We ran GW (G0W0 from r²SCAN) on celestine (strontium sulfate) and found that its calculated Eg is 9.65 eV.
We ran r2SCAN meta-GGA on K3Mg2NpS6 [#12] and found that its calculated Eg is 0.90 eV.
When CsMg2Hg2As3 [#115] is calculated with HSE06 hybrid DFT, the calculated Eg is 0.89 eV.
We ran HSE06 hybrid DFT on K2LiPO4 [C2/m] and found that its calculated Eg is 6.77 eV.
We ran r2SCAN meta-GGA on YCo3ZnB [#191] and found that its calculated Eg is 0.00 eV.
We ran HSE06 hybrid DFT on La3FeWO6S3 [#176] and found that its calculated Eg is 2.04 eV.
When CsAu2SbSe4 [#23] is calculated with r²SCAN+rVV10, the calculated Eg is 1.07 eV.
We ran HSE06 hybrid DFT on Li4MgRh2Ge [#115] and found that its calculated Eg is 0.00 eV.
We ran HSE06 hybrid DFT on Li7VAs4 [#15] and found that its calculated Eg is 1.68 eV.
When Sr2ZrO4 [#55] is calculated with HSE06 hybrid DFT, the calculated Eg is 5.11 eV.
We ran HSE06 hybrid DFT on ordered Sr1.5Ca0.5NpN3 [#12] and found that its calculated Eg is 1.93 eV.
We ran HSE06 hybrid DFT on chromium tritelluride (CrTe3) [#2] and found that its calculated Eg is 0.07 eV. As measured, CrTe3 (P21/c) has a band gap of 0.9 eV (monolayer, film, approximate, MBE-grown).